First-principles data

α-Sb2Te3, Ba_Sb center by DD-RSH-CAM (remark: this method missed its lab check) => q_max (stable charge states) 0.00 e, q_min (lowest stable charge state) -1 e
Al3InP4 [P-43m, no. 215], Fe_In center, ordered alloy by HSE (remark: this method missed its lab check) => q_max (stable charge states) 0.00 e, q_min (lowest stable charge state) -1 e